Calculated properties

According to PBE0, BaScAuSe3 (P21/m) has a theoretical band gap of 1.60 eV. At the PBEsol+DMFT level, Ti6O (P-31m) (under biaxial strain of -3.6% in the (11-20) plane, other dimensions fixed) shows a theoretical band gap of 0.00 eV.